Computed values

HoIr2Si2 [P4/nmm], (001) surface, ending in half a plane of Ho over Ir by r2SCAN → vacuum work function 3.13 eV
La6Ge2Te3Se(001) surface [C2/m, no. 12], terminated by a half-occupied layer of Se, with La beneath by r²SCAN+rVV10 → vacuum work function 3.31 eV
LaAu3In4 [P4/mmm], (100) surface, ending in Au2In2 over LaAuIn2 by r2SCAN → vacuum work function 4.43 eV
Zr3Cr2Ga6(010) surface [Pmmn, no. 59], ZrGa4-terminated, with Ga beneath by r2SCAN → vacuum work function 4.34 eV
Dy4MgRh(111) surface [F-43m, no. 216], terminated by 3 Dy, with Mg beneath by r2SCAN → vacuum work function 2.93 eV
TiCuGe2 [P4/nmm], (100) surface, ending in TiCuGe2 over TiCuGe2 by r2SCAN → vacuum work function 4.64 eV
C11b Ti2Pd(001) surface, Ti-terminated, with Ti beneath by r2SCAN → vacuum work function 3.51 eV
SrIrP(110) surface [P213, no. 198], terminated by a half-occupied layer of Sr, with SrIrP beneath by r2SCAN → vacuum work function 2.36 eV
Mg2MnRh5B2(001) surface [P4/mbm, no. 127], terminated by Mg2B2 (out of Mg2MnB2), with 5 Rh beneath by r2SCAN → vacuum work function 3.34 eV
AgAsSeS(001) surface [Pm, no. 6], Ag-terminated, with S beneath by r2SCAN → vacuum work function 4.00 eV
NiAsSe(210) surface [P213, no. 198], terminated by Se (out of AsSe), with a half-occupied layer of Ni, As (out of AsSe) and Ni beneath by r2SCAN → vacuum work function 5.14 eV
Zr6CO(0001) surface [P-31c, no. 163], terminated by 3 Zr, with C beneath by r2SCAN → vacuum work function 4.20 eV
Bi3Te2S(0001) surface [P-3m1, no. 164], S-terminated, with Bi beneath by r²SCAN+rVV10 → vacuum work function 5.15 eV
ScGeO(001) surface [P4/nmm, no. 129], terminated by a half-occupied layer of Ge, with Sc beneath by r2SCAN → vacuum work function 4.97 eV
ZnNi2O4(001) surface [I41/a, no. 88], terminated by a half-occupied layer of Zn, with 2 O beneath by r2SCAN → vacuum work function 5.18 eV
NiPdP(11-21) surface [P-62m, no. 189], terminated by 2 P, with 2 Pd beneath by r2SCAN → vacuum work function 4.98 eV
Ca2Pt2Ga3Sn(010) surface [Cm, no. 8], Ca2Pt2Ga3Sn-terminated, with Ca2Pt2Ga3Sn beneath by r2SCAN → vacuum work function 3.99 eV
MnNi3Al2(0001) surface [P-3m1, no. 164], terminated by a half-occupied layer of Ni, with Al beneath by r2SCAN → vacuum work function 4.13 eV
Y3Co [Pnma], (001) surface, ending in Co over Y by r2SCAN → vacuum work function 3.27 eV
ScFe6Ga6(011) surface [Immm, no. 71], Ga-terminated, with Ga and Fe beneath by r2SCAN → vacuum work function 4.62 eV
V2CrGe(101) surface [P42/mmc, no. 131], VCr-terminated, with 2 V beneath by r2SCAN → vacuum work function 3.91 eV
Zn2SnGeN4 [I-4], (101) surface, ending in half a plane of Zn over N and Sn by r2SCAN → vacuum work function 4.99 eV
alpha-Nb2C(001) surface [Pnma, no. 62], terminated by a half-occupied layer of Nb, with C, C and 4 Nb beneath by r2SCAN → vacuum work function 3.68 eV
Li2RhAl(111) surface [F-43m, no. 216], Li-terminated, with Rh beneath by r2SCAN → vacuum work function 2.77 eV